Computed values

[PET-MAD-S 1.6 (machine-learned potential)] Mg3Hg2Te5 in I-4m2: B0 = 36 GPa
[GGA-PBEsol] Ba4CuAuBi2 in P4/mmm: B0 = 33 GPa